r2SCAN on r2SCAN+rVV10 geometries predicts that a Br atom (bonded to Si) of intact adsorbed SiBr4 on clean (111) surface of rhodium (coverage 1.01 per nm²) (remark: at best metastable, as a reacted form is lower; a charge-transfer final state, so the main line may lie higher) has a Bader charge on Br in the core-hole state, including the charge of the hole of -0.06 e and a screening electrons gained by the adsorbate with the core hole (Bader count, which overstates charge transfer) of 0.93. r2SCAN on r2SCAN+rVV10 geometries gives a Br atom (bonded to 2 La of the surface; accepting 2 H bonds from O) of reacted HBr (split into Br (on La) and H (on O)) on hydroxylated hexagonal La2O3(0001), with 10.0 OH per nm² (coverage 0.83 per nm²) (remark: one of several forms of this termination; the surface is metastable, as it has a lower form; other products may be lower) a Bader charge on Br in the ground state of -0.78 e.